{"formula": "one H atom on free-standing monolayer h-BN with a Stone-Wales defect", "case": "the relaxed defect's two sides differ, and one is called the upper", "xc": "r²SCAN+rVV10", "remark": "the atom heals the defect; the atom probably desorbs more easily than it passes", "zero-point correction to the barrier to pass through the sheet from where it lands (from above) [eV]": 0.04}
{"formula": "free-standing graphene membrane with a 21.8° 5-7 tilt grain boundary and one Si atom", "xc": "r²SCAN+rVV10", "remark": "bonds of the sheet break open; a lower site may be missing; the atom probably desorbs more easily than it passes", "zero-point correction to the barrier to pass through the sheet from where it lands [eV]": 0.03}